Formula, System, Theory, Remark, Segregation energy from a substitutional site in bulk W (negative if bound) [eV]
Si at the Σ5 (210)[001] symmetric tilt grain boundary in bcc W, "substituting on the most open W site, one solute atom per 0.90 nm²", r²SCAN, this method missed its lab check, -0.10